Relaxed structures from a DFT study of these cases:
- Sc in place of one Si atom in the top plane of the Si/Ti-terminated C54-TiSi2(131) surface; axes a < b < c
- Sc in place of one Si atom 0.5 Å below the Si/Ti-terminated C54-TiSi2(131) surface; axes a < b < c
- Sc in place of one Si atom 2.8 Å below the Si/Ti-terminated C54-TiSi2(131) surface; axes a < b < c
- Sc in place of one Si atom 4.6 Å below the Si/Ti-terminated C54-TiSi2(131) surface; axes a < b < c

They can include metastable forms, forms that only their symmetry keeps from distorting, and reference structures, such as a clean host or a free molecule. Many lattices were held, and may come from another functional. Learned potentials proposed many of the starting structures, and made any amorphous part.

A slab (1 Sc, 39 Si and 20 Ti atoms), relaxed in rev-vdW-DF2 with the first 18 atoms held:
60
Lattice="8.3057 0 0 -4.139 8.8658 0 0 0 23.3" pbc="T T F"
Si -1.577 3.965 5.5
Si 1.216 3.954 5.54
Ti 3.972 3.96 5.52
Ti -2.25 8.393 5.52
Si 0.507 8.398 5.5
Si 3.299 8.387 5.54
Si 0.493 1.588 6.075
Si 3.285 1.577 6.115
Ti 6.042 1.582 6.095
Ti -0.18 6.015 6.095
Si 2.576 6.021 6.075
Si 5.368 6.01 6.115
Ti -0.194 3.316 7.821
Si 2.562 3.321 7.801
Si 5.355 3.31 7.841
Si -0.868 7.743 7.841
Ti 1.889 7.749 7.821
Si 4.646 7.754 7.801
Si 4.607 0.955 8.325
Si -1.615 5.39 8.325
Ti 1.864 0.94 8.37
Si 7.424 0.932 8.378
Si 1.198 5.368 8.389
Ti 3.947 5.373 8.362
Si 1.188 2.662 10.136
Ti 3.957 2.672 10.106
Si 6.718 2.662 10.095
Ti -2.27 7.109 10.11
Si 0.48 7.105 10.099
Si 3.268 7.096 10.128
Si 0.461 0.304 10.661
Si 3.262 0.298 10.705
Ti 6.009 0.286 10.679
Ti -0.21 4.734 10.686
Si 2.55 4.737 10.666
Si 5.347 4.729 10.683
Si 2.542 2.048 12.379
Si 5.343 1.985 12.441
Ti 1.855 6.472 12.416
Si 4.601 6.473 12.365
Ti -0.187 2.019 12.455
Si -0.913 6.452 12.469
Si -1.62 4.056 12.936
Ti 3.938 4.091 12.969
Ti -2.328 8.536 12.953
Si 1.194 4.089 13.059
Si 0.39 8.466 13.077
Si 3.288 8.495 13.064
Ti 3.97 1.471 14.644
Si 6.6 1.458 14.646
Ti -2.343 5.773 14.606
Si 3.231 5.809 14.677
Si 0.371 5.905 14.693
Si 1.277 1.389 14.768
Ti -0.262 3.446 15.232
Ti 1.895 7.902 15.239
Si 2.513 3.507 15.268
Si 5.262 3.519 15.284
Si 4.535 7.842 15.28
Sc -1.117 7.98 15.746

A slab (1 Sc, 39 Si and 20 Ti atoms), relaxed in rev-vdW-DF2 with the first 18 atoms held:
60
Lattice="8.3057 0 0 -4.139 8.8658 0 0 0 23.3" pbc="T T F"
Si -1.577 3.965 5.5
Si 1.216 3.954 5.54
Ti 3.972 3.96 5.52
Ti -2.25 8.393 5.52
Si 0.507 8.398 5.5
Si 3.299 8.387 5.54
Si 0.493 1.588 6.075
Si 3.285 1.577 6.115
Ti 6.042 1.582 6.095
Ti -0.18 6.015 6.095
Si 2.576 6.021 6.075
Si 5.368 6.01 6.115
Ti -0.194 3.316 7.821
Si 2.562 3.321 7.801
Si 5.355 3.31 7.841
Si -0.868 7.743 7.841
Ti 1.889 7.749 7.821
Si 4.646 7.754 7.801
Si 4.612 0.956 8.332
Si -1.616 5.393 8.314
Ti 1.867 0.94 8.369
Si 7.426 0.932 8.385
Si 1.2 5.367 8.386
Ti 3.944 5.373 8.359
Si 1.191 2.652 10.14
Ti 3.946 2.677 10.113
Si 6.704 2.665 10.088
Ti -2.263 7.107 10.114
Si 0.491 7.11 10.084
Si 3.275 7.088 10.14
Si 0.46 0.299 10.656
Si 3.273 0.31 10.709
Ti 6.039 0.292 10.706
Ti -0.207 4.714 10.673
Si 2.542 4.732 10.673
Si 5.333 4.728 10.672
Ti -0.246 2.02 12.421
Si -0.856 6.43 12.4
Ti 1.88 6.468 12.449
Si 4.614 6.456 12.37
Si 5.341 2.008 12.458
Si 2.463 2.017 12.55
Si -1.663 4.101 12.942
Ti -2.233 8.458 12.868
Si 0.467 8.512 12.936
Si 1.125 4.072 13.029
Ti 3.903 4.081 12.98
Si 3.39 8.472 13.136
Ti 3.999 1.404 14.673
Ti -2.387 5.912 14.661
Si 0.329 5.916 14.697
Si 6.619 1.47 14.792
Si 3.109 5.663 14.759
Si 2.336 3.288 15.151
Si 5.253 3.545 15.246
Ti -0.348 3.568 15.231
Ti 1.849 7.89 15.247
Si -0.901 7.998 15.202
Sc 0.899 0.737 15.255
Si 4.197 7.181 16.119

A slab (1 Sc, 39 Si and 20 Ti atoms), relaxed in rev-vdW-DF2 with the first 18 atoms held:
60
Lattice="8.3057 0 0 -4.139 8.8658 0 0 0 23.3" pbc="T T F"
Si -1.577 3.965 5.5
Si 1.216 3.954 5.54
Ti 3.972 3.96 5.52
Ti -2.25 8.393 5.52
Si 0.507 8.398 5.5
Si 3.299 8.387 5.54
Si 0.493 1.588 6.075
Si 3.285 1.577 6.115
Ti 6.042 1.582 6.095
Ti -0.18 6.015 6.095
Si 2.576 6.021 6.075
Si 5.368 6.01 6.115
Ti -0.194 3.316 7.821
Si 2.562 3.321 7.801
Si 5.355 3.31 7.841
Si -0.868 7.743 7.841
Ti 1.889 7.749 7.821
Si 4.646 7.754 7.801
Si 4.605 0.951 8.313
Si -1.625 5.39 8.32
Ti 1.874 0.945 8.381
Si 7.429 0.931 8.388
Si 1.198 5.359 8.378
Ti 3.953 5.364 8.374
Ti 3.901 2.711 10.043
Si 6.687 2.639 10.102
Ti -2.259 7.108 10.126
Si 0.476 7.085 10.097
Si 3.292 7.078 10.13
Si 1.18 2.674 10.155
Ti 6.044 0.217 10.609
Si 0.47 0.316 10.653
Ti -0.24 4.735 10.69
Si 2.517 4.766 10.674
Si 3.319 0.337 10.755
Si 5.32 4.7 10.777
Si 2.559 2.129 12.438
Si -0.922 6.493 12.443
Si 4.607 6.566 12.393
Sc 5.331 2.048 12.47
Ti -0.111 2.072 12.473
Ti 1.855 6.49 12.454
Si -1.538 4.207 13.001
Ti -2.336 8.595 12.995
Si 3.187 8.606 13.038
Si 1.192 4.144 13.127
Ti 3.847 4.276 13.064
Si 0.369 8.462 13.057
Ti -2.359 5.892 14.678
Si 0.307 5.916 14.738
Si 1.202 1.44 14.789
Ti 3.866 1.386 14.8
Si 3.203 5.955 14.752
Si 6.609 1.435 14.917
Si 5.297 3.471 15.136
Ti -0.284 3.493 15.267
Si 2.446 3.542 15.336
Ti 1.741 7.938 15.274
Si -3.735 8.005 15.276
Si -1.036 7.951 15.344

A slab (1 Sc, 39 Si and 20 Ti atoms), relaxed in rev-vdW-DF2 with the first 18 atoms held:
60
Lattice="8.3057 0 0 -4.139 8.8658 0 0 0 23.3" pbc="T T F"
Si -1.577 3.965 5.5
Si 1.216 3.954 5.54
Ti 3.972 3.96 5.52
Ti -2.25 8.393 5.52
Si 0.507 8.398 5.5
Si 3.299 8.387 5.54
Si 0.493 1.588 6.075
Si 3.285 1.577 6.115
Ti 6.042 1.582 6.095
Ti -0.18 6.015 6.095
Si 2.576 6.021 6.075
Si 5.368 6.01 6.115
Ti -0.194 3.316 7.821
Si 2.562 3.321 7.801
Si 5.355 3.31 7.841
Si -0.868 7.743 7.841
Ti 1.889 7.749 7.821
Si 4.646 7.754 7.801
Si 4.629 0.941 8.316
Ti 3.91 5.389 8.298
Ti 1.873 0.931 8.383
Si 7.425 0.922 8.376
Si -1.632 5.399 8.377
Si 1.191 5.365 8.399
Si 1.186 2.641 10.131
Ti 3.908 2.591 10.074
Si 6.769 2.599 10.062
Si 0.478 7.122 10.078
Ti -2.256 7.215 10.096
Si 3.327 7.049 10.161
Si 0.452 0.325 10.707
Si 3.254 0.304 10.726
Ti 6.018 0.268 10.707
Ti -0.112 4.72 10.715
Si 2.57 4.704 10.695
Sc 5.362 4.727 10.799
Ti -0.247 2.069 12.443
Si 2.508 2.082 12.406
Si 5.293 2.081 12.399
Si -0.977 6.463 12.41
Ti 1.808 6.507 12.428
Si 4.509 6.59 12.503
Si 0.399 8.544 12.986
Ti -2.328 8.594 13.015
Si -1.635 4.073 13.102
Si 1.18 4.108 13.107
Si 3.222 8.559 13.089
Ti 3.854 4.135 13.163
Si 1.168 1.456 14.736
Ti 3.886 1.456 14.663
Si 6.523 1.52 14.676
Ti -2.374 5.889 14.664
Si 0.284 5.938 14.691
Si 3.18 5.958 14.755
Ti -0.302 3.51 15.286
Si 2.418 3.547 15.329
Si -1.042 8.003 15.324
Ti 1.725 7.97 15.264
Si 4.554 8.016 15.319
Si 5.281 3.551 15.403
